DFT results

LiPb2GaBr6 (R3)
functional: r2SCAN shifted to the HSE06 gap + SOC
long-wavelength refractive index: 2.22
electronic part of the relative permittivity (ε_el): 4.94
real part of the complex refractive index at 589 nm: 2.40
zero-frequency electronic birefringence Δn(0): 0.016
birefringence at a wavelength of 589 nm: 0.018
threshold energy for direct absorption of 1 per micrometer: 2.51 eV

MgIn2IrO6 (R3)
functional: r2SCAN shifted to the HSE06 gap
long-wavelength refractive index: 2.39
electronic part of the relative permittivity (ε_el): 5.74
real part of the complex refractive index at 589 nm: 2.00
zero-frequency electronic birefringence Δn(0): 0.415
birefringence at a wavelength of 589 nm: 0.918
threshold energy for direct absorption of 1 per micrometer: 1.65 eV

ErYCu2O2S2 (P4mm, #99)
functional: r2SCAN shifted to the HSE06 gap
long-wavelength refractive index: 2.48
electronic part of the relative permittivity (ε_el): 6.13
real part of the complex refractive index at 589 nm: 2.61
zero-frequency electronic birefringence Δn(0): 0.101
birefringence at a wavelength of 589 nm: 0.137
threshold energy for direct absorption of 1 per micrometer: 2.72 eV

PtRuO4 (I4_1md, #109)
functional: r2SCAN shifted to the HSE06 gap
long-wavelength refractive index: 3.23
electronic part of the relative permittivity (ε_el): 10.4
real part of the complex refractive index at 589 nm: 4.14
zero-frequency electronic birefringence Δn(0): 0.084
birefringence at a wavelength of 589 nm: 0.088
threshold energy for direct absorption of 1 per micrometer: 1.95 eV

NaCuSe (P4/nmm, #129)
functional: r2SCAN shifted to the HSE06 gap
long-wavelength refractive index: 2.57
electronic part of the relative permittivity (ε_el): 6.61
real part of the complex refractive index at 589 nm: 2.74
zero-frequency electronic birefringence Δn(0): 0.060
birefringence at a wavelength of 589 nm: 0.175
threshold energy for direct absorption of 1 per micrometer: 1.25 eV

C16H8Cl2Cu2N4O2 (P-1)
functional: r2SCAN+rVV10 shifted to the HSE06 gap
long-wavelength refractive index: 2.51
electronic part of the relative permittivity (ε_el): 6.32
zero-frequency electronic birefringence Δn(0): 1.386
birefringence at a wavelength of 589 nm: 1.576
threshold energy for direct absorption of 1 per micrometer: 1.02 eV
theoretical offset of the absorption onset above the band gap: 0.21 eV

BaSrCeCrO6 (P1, #1)
functional: r2SCAN+U shifted to the HSE06 gap
long-wavelength refractive index: 2.20
electronic part of the relative permittivity (ε_el): 4.86
real part of the complex refractive index at 589 nm: 2.30
zero-frequency electronic birefringence Δn(0): 0.078
birefringence at a wavelength of 589 nm: 0.114
threshold energy for direct absorption of 1 per micrometer: 3.00 eV

AsS5F (P1, #1)
functional: r2SCAN+rVV10 shifted to the HSE06 gap
long-wavelength refractive index: 2.35
electronic part of the relative permittivity (ε_el): 5.51
real part of the complex refractive index at 589 nm: 2.54
zero-frequency electronic birefringence Δn(0): 0.391
birefringence at a wavelength of 589 nm: 0.488
threshold energy for direct absorption of 1 per micrometer: 2.50 eV